First-principles data

Q: What does r2SCAN+rVV10 give for the (010) surface of CaPtIn2 [Cmcm]?
A: The WF is 3.10 eV.

Task: estimate the DFT (r2SCAN) result for the (10-11) surface of rhombohedral Y2Fe17 [R-3m].
Answer: WF 3.79 eV

Q: What does DFT (r2SCAN) give for Tm3PbC(210) surface [Pm-3m]?
A: The WF is 3.41 eV.

Task: estimate the DFT (r2SCAN) result for B2 MnNi(111) surface [Pm-3m].
Answer: WF 4.01 eV

Task: estimate the DFT (r2SCAN) result for AlTi4N3 MAX phase(10-10) surface.
Answer: WF 3.48 eV

Task: estimate the DFT (r2SCAN) result for A15 Nb3In(221) surface.
Answer: WF 3.94 eV

Q: What does DFT (r2SCAN) give for Hf2AlC MAX phase(10-10) surface?
A: The WF is 3.89 eV.

Task: estimate the DFT (r2SCAN) result for Ta5Mo(103) surface [P4/mmm].
Answer: WF 4.81 eV